Computed values

compound  symmetry  theory  result
Na₂ZrTeS₂  C2/m  r2SCAN shifted to the HSE06 gap  long-wavelength limit of the optical refractive index n∞ 2.55; clamped-ion dielectric permittivity ε(∞) 6.50; refractive index at 589 nm 3.06; birefringence Δn at long wavelengths 0.231; birefringence value (Δn) at λ = 589 nm 0.342; lowest photon energy with direct absorption coefficient α_dir ≥ 1 μm⁻¹ 2.04 eV
CsZnCrCl₆  P312  r2SCAN+U+rVV10  Cs 5p orbital occupancy per atom 6.0; cesium 5p band centre (filled states only, valence band top at zero) -6.26 eV; Zn 3d orbital occupancy per atom 10; zinc 3d band centre (filled states only, valence band top at zero) -4.86 eV; Cr 3d orbital occupancy per atom 4.4; chromium 3d band centre (filled states only, valence band top at zero) -1.84 eV